Compound; Space group; Method; Volume [Å³/atom]
Sc2Ni2S7; Fd-3m; PBEsol; 17